DFT results

Task: estimate the LAK on r2SCAN geometries result for an O atom (bonded to 1 In, 1 Ga and 2 Zn at 1.90 to 2.25 Å) in amorphous phase of InGaZnO₄ (3 K/ps quench) (non-defective cell, melt-quench realization 2) (remark: such values missed their lab check; a learned potential made the glass).
Answer: nuclear quadrupole coupling constant C_Q of ¹⁷O -2.37 MHz

Task: estimate the r2SCAN result for near-interfacial O_i defect in an a-Al₂O₃/a-InGaZnO₄ stack (z = 0.5 Å into a-InGaZnO₄ (z = 0 at interface 1), nearest bonded atoms 1 O at q = +2, 2 Ga and 1 Zn at q = -2) (remark: one site in one model; a metastable level in HSE06; the glass itself may hold the carrier; includes a wider rearrangement of the stack; the defect moves or rebonds away from this site; not converged with the cell's size; the same calculation in HSE06 missed its lab check).
Answer: thermodynamic charge-state transition energy (+1/-2) measured from the valence band top of amorphous InGaZnO₄ 0.49 eV and thermodynamic charge-state transition energy (-1/-2) measured from the valence band top of amorphous InGaZnO₄ 0.21 eV